Computed values

- amorphous Si3N4 with 4.3 NH2 and 4.3 NH per nm², 3-hexyne adsorbed, 1.16 nm² cell: rev-vdW-DF2//r2SCAN+rVV10 (remark: not checked against measurements; one patch of a glass that a learned potential made; the slab has a lower form) molecular adsorption energy, E(surface + molecule) − E(surface) − E(molecule) -0.69 eV
- V_In with 3 added H near the a-Al2O3/a-In3GaZn2O8 interface, 2.3 Å into the amorphous In3GaZn2O8 from interface 1: HISS (remark: one site in one model; the same calculation in HSE06 missed its lab check) thermodynamic charge-state transition energy (+3/+2) measured from the valence band top of amorphous In3GaZn2O8 1.33 eV, thermodynamic charge-state transition energy (+2/0) measured from the valence band top of amorphous In3GaZn2O8 1.60 eV
- gaseous Co(allyl), name: (allyl)cobalt: ωB97M-V//ωB97X-D3(BJ) (remark: spin-contaminated) C 2p component of the MO emptied upon vertical ionization 76 %, Co 3d component of the MO emptied upon vertical ionization 16 %, ionized-orbital character not attributable to occupied free-atom shells (vertical ionization) 6 %, rms radius of the orbital vacated by ionization without geometry relaxation 1.8 angstrom
- ZnCl2(NH3)⁻(g) → ZnCl(NH3)(g) + Cl⁻(g): ωB97M-V//ωB97X-D3(BJ) (remark: not checked against measurements) energy of dissociation at 0 K 1.53 eV
- gas-phase dissociation PH2(vinyl) → PH2 + C2H3: B2GP-PLYP-D3(BJ)//ωB97X-D3(BJ) (remark: not checked against measurements) BDE at 0 K 3.39 eV
- gas-phase reaction Al(iBu)3 + H2O → Al(iBu)2(OH) + isobutane: ωB97M-V//PBE0-D3(BJ) (remark: not checked against measurements) heat of reaction at 298 K (ΔH, negative if exothermic) -143.1 kJ/mol, G(products) − G(reactants) at 298 K and 1 bar -152 kJ/mol, G(products) − G(reactants) at 500 K and 1 bar -161 kJ/mol, G(products) − G(reactants) at 700 K and 1 bar -169 kJ/mol
- complex of Ta(CH3)4Cl with Al(CH3)2Cl formed when Ta(CH3)3Cl2 and Al(CH3)3 exchange ligands in the gas phase, singlet: r2SCAN-D4//ωB97X-D3(BJ) (remark: not checked against measurements) 298 K enthalpy referenced to the isolated reactants -57.2 kJ/mol
- B-doped (10-11)[1-210] symmetric tilt grain boundary in hcp Ru, interstitial, 1.52 solute atoms per nm²: PBEsol + Landauer transport (remark: the same calculation in r2SCAN missed its lab check on pure metals' clean boundaries; may not be converged) solute-induced increase in specific grain boundary resistance 0.103 fΩ m², area-normalized resistance 0.386 fΩ m², mean electron reflection probability 38.4 %, G/A (Landauer) 0.9950 ×10¹⁵ S/m²